We ran PBEsol on tungsten incorporated on the niobium sublattice in WC-type NbN (P-6m2) (1 in every 18 substituted) and found that its density of states within about 0.4 eV of the Fermi level is 0.100 states/eV per atom.
We ran PBEsol on a neutral vacancy on the arsenic sublattice in Ni2AsSb (P-6m2) (supercell of 32 atoms) and found that its density of states within about 0.4 eV of the Fermi level is 0.604 states/eV per atom.
When SnSiGe2 (Fmm2) is calculated with MS2, the density of states within about 0.4 eV of the Fermi level is 0.329 states/eV per atom.
When MoNbSe4 (P-6m2) is calculated with GFN1-xTB (tight binding) (remark: doubtful: it relaxed to a cell whose proportions differ from the given one's by over 8%), the density of states within about 0.4 eV of the Fermi level is 0.551 states/eV per atom.
When rock-salt InP (Fm-3m) is calculated with PBEsol (remark: doubtful), the density of states within about 0.4 eV of the Fermi level is 0.493 states/eV per atom.
When a neutral Mo-on-Ti antisite in Ti2WMoAl12 (I4/mmm) (32-atom cell) is calculated with revTPSS, the density of states within about 0.4 eV of the Fermi level is 0.327 states/eV per atom.
We ran r2SCAN+D3(BJ)-ATM on BiTaS4 (Cm) (remark: doubtful) and found that its density of states within about 0.4 eV of the Fermi level is 0.159 states/eV per atom.
When neutral interstitial hydrogen in YTiSi (P4/nmm) (supercell of 24 atoms) is calculated with r2SCAN, the density of states within about 0.4 eV of the Fermi level is 0.595 states/eV per atom, the spin polarisation near the Fermi level is -9.40 % and the largest spin moment on one atom is 0.732 μB.
When a neutral Mo vacancy (12-fold site) in Mo5As4 (I4/m) (27-atom cell) is calculated with LDA, the density of states within about 0.4 eV of the Fermi level is 0.593 states/eV per atom.
We ran PBE on Hf3W3C5 (Cm) and found that its density of states within about 0.4 eV of the Fermi level is 0.357 states/eV per atom.
We ran PBEsol on a neutral vacancy on the oxygen sublattice (5-fold site) in post-perovskite CaIrO3 (supercell of 30 atoms) and found that its density of states within about 0.4 eV of the Fermi level is 0.503 states/eV per atom.
We ran PBE on eta-AuSn4 (Ccce) and found that its density of states within about 0.4 eV of the Fermi level is 0.428 states/eV per atom.